Simulation summary

α-quartz SiO2, Hf at the Si position next to a native O interstitial by r2SCAN meta-GGA (remark: Hf_Si–O_i(+1) is lower with its parts further apart) => transition level above valence band (+2/+1) 0.38 eV, transition level above valence band (+1/0) 0.48 eV
monoclinic K3Cd2SbO6 (C2/m), O monovacancy, site 4i at 0.27 0 0.69 by r2SCAN with HSE06 band edges (remark: further charges may be stable) => emission width at 300 K (hole capture at charge +1) 0.61 eV
tetragonal InAsS4 (I-4), Mo at the As position, in the growth that favours it most by r2SCAN+rVV10 with HSE06 band edges => formation energy with Fermi level at valence band top (charge +1) 0.28 eV, formation energy with Fermi level at valence band top (charge 0) 1.69 eV, formation energy with Fermi level at valence band top (charge -1) 4.13 eV
orthorhombic LiCl·H2O (Cmcm), Cl monovacancy by r2SCAN with HSE06 band edges => transition level above valence band (+1/-1) 4.43 eV, transition level below conduction band (+1/-1) 2.51 eV
BaGeTeO6 (P-6c2), interstitial H by r2SCAN with HSE06 band edges (remark: further charges may be stable) => transition level above valence band (+1/-1) 4.03 eV, transition level below conduction band (+1/-1) 0.92 eV
orthorhombic scandium silicide (Sc3Si5) (Fdd2), (0 3 1) face, terminated by a half layer of Si, with 2 Si beneath by r2SCAN meta-GGA => mean surface energy 1.13 J/m², mean tensile surface stress averaged over directions 1.0 N/m
monoclinic Cu2CdGeTe2Se2 (C2), (1 0 0) face, terminated by a half layer of Cu, with TeSe beneath, from the bulk band edges by HSE06 hybrid DFT => ionization potential 5.02 eV
zinc-blende CdTe (F-43m), Te monovacancy by r2SCAN meta-GGA => transition level above valence band (+2/0) 0.78 eV
trigonal niobium chloride (Nb3Cl8) (P-3m1), (0001) face, Cl-terminated, with 3 Cl beneath, from the bulk band edges by HSE06 hybrid DFT => ionization potential 5.20 eV
CaB2O(OH)6·2H2O (P-1), (100) surface, ending in half a plane of H over O, H, half a plane of H and H by r2SCAN+rVV10 => surface energy 0.50 J/m²
monoclinic HfO2, diffusion of Hf-site Sc via Hf vacancies, 5- charge state by HSE06 hybrid DFT (remark: The guest and the vacancy have formal charges of one sign, so they may repel, and be kept together only by the definition; this method missed its lab check) => migration barrier (along [0 0 1]) 2.42 eV
monoclinic La2Y3Pd2 intermetallic (C2/m), (2 0 -1) face, La-terminated, with La beneath by r2SCAN meta-GGA => work function 2.84 eV
α-SnO, In at the Sn position next to N at the O position by HSE06 hybrid DFT => binding energy (positive if they attract) (Fermi level at the valence band's top) 0.28 eV, binding energy (positive if they attract) (Fermi level at mid-gap) -0.27 eV, binding energy (positive if they attract) (Fermi level at the conduction band's bottom) -0.40 eV, binding energy (positive if they attract) (between neutral defects) 0.28 eV
Cu3SnF8 (C222), (101) surface, ending in CuF2 over CuSnF4 by r2SCAN meta-GGA => tensile surface stress averaged over directions 0.0 N/m
ZnP2 (Pna21), (110) surface, ending in Zn over ZnP2 by r2SCAN meta-GGA => surface energy 0.81 J/m²
In2O(PO4) (P-1), (01-1) surface, ending in O over O and In, from the bulk band edges by HSE06 hybrid DFT => electron affinity 4.47 eV
orthorhombic AgInTeS (I2_12_12_1), (1 1 0) face, Te-terminated, with AgIn beneath, from the bulk band edges by HSE06 hybrid DFT => ionization potential 5.86 eV
hexagonal lanthanum chromium germanide (LaCrGe3) (P6_3/mmc), Cr_Ge + Ge_Cr antisite pair, charge: 0 by r2SCAN meta-GGA => energy to exchange two nearby atoms 2.64 eV
triclinic C24H24Cl6Cu2N4O8 (P-1), (0 0 1) face, terminated by H (out of CuO2H3), with C, N, H (out of CH), CCl, a half layer of H and N beneath, from the bulk band edges by HSE06 hybrid DFT => ionization potential 6.65 eV
wurtzite GaN (P6_3mc), Sn_i migration, 4+ charge state by HSE06 hybrid DFT (remark: In r2SCAN a form with the displaced host atom further from the guest, or the host further rearranged, lies up to 0.5 eV below the lowest compact form) => migration barrier (within the (0 0 1) plane) 2.06 eV
orthorhombic Ag2SnTeS2 (Imm2), neutral Sn monovacancy, Sn-rich by r2SCAN+rVV10 => defect formation energy 2.43 eV
monoclinic strontium calcium palladium oxide (SrCaPdO3) (C2/m), neutral Sr monovacancy, Sr-rich by r2SCAN meta-GGA => defect formation energy 6.75 eV
brookite TiO2, O monovacancy, site 8c at 0.18 0.51 0.35 by r2SCAN with HSE06 band edges (remark: further charges may be stable) => transition level above valence band (+2/+1) 3.85 eV, transition level below conduction band (+2/+1) 0.02 eV, transition level above valence band (+1/0) 3.86 eV, transition level below conduction band (+1/0) 0.01 eV
tetragonal In4GeSb2Te (I-42m), (0 0 1) face, terminated by a half layer of In, with GeTe beneath, from the bulk band edges by r2SCAN+rVV10 => electron affinity 4.41 eV
beta-Si3N4 (P6_3/m), B at the Si position next to antisite Si on the N sublattice by PBE0 (remark: B_Si–Si_N(-2) can rearrange into a lower defect; B_Si–Si_N can rearrange into a lower defect) => binding energy (positive if they attract) (B_Si(-1) + Si_N(-1) → B_Si–Si_N(-2)) 0.21 eV
triclinic zirconium sulfide (Zr23S32) (P1), (0 0 1) face, Zr2S4-terminated, with 2 Zr beneath by r2SCAN meta-GGA => work function 4.86 eV
rhombohedral BaCaCuGa intermetallic (R3m) by r2SCAN+rVV10 => layer strain when freed 0.5 %, layer spacing in the crystal 7.73 Å, shortest contact between layers 4.54 Å
4H-Ge, interstitial H atom by r2SCAN with HSE06 band edges => transition level above valence band (+1/-1) 0.20 eV, transition level below conduction band (+1/-1) 0.37 eV
r-BS, (0001) face, S-terminated, with B beneath, from the bulk band edges by HSE06 hybrid DFT => electron affinity 2.69 eV
triclinic hafnium titanium oxide (HfTiO4) (P-1), (-1 1 1) face, O-terminated, with O and O beneath by r2SCAN meta-GGA => surface energy 1.10 J/m²
MgAl2O4 spinel (Fd-3m), antisite Mg on the Al sublattice by r2SCAN with HSE06 band edges (remark: further charges may be stable) => emission width at 300 K (electron capture at charge 0) 0.79 eV
GeSe0.5S1.5 (I-42d), chemically disordered alloy by r2SCAN+rVV10 => mixing energy 4.6 meV/atom, interaction parameter 0.037 eV per shared site, density 3.65 g/cm³, volume above Vegard's law 0.4 %